Calculated properties

## zinc-blende boron nitride, C_N–C_N, charge 0
r2SCAN meta-GGA results
QTAIM charge of a single B atom 1.2 Å away from the defect centre: 1.98 e
average partial charge from Bader analysis of 4 boron atoms 2.0 Å away from the defect center: 2.12 e
average partial charge from Bader analysis of 2 nitrogen atoms 2.2 Å away from the defect center: -2.17 e
average partial charge from Bader analysis of 2 boron atoms 2.7 Å away from the defect center: 2.08 e
average partial charge from Bader analysis of 3 nitrogen atoms 2.9 Å away from the defect center: -2.20 e
average partial charge from Bader analysis of 2 nitrogen atoms 3.3 Å away from the defect center: -2.18 e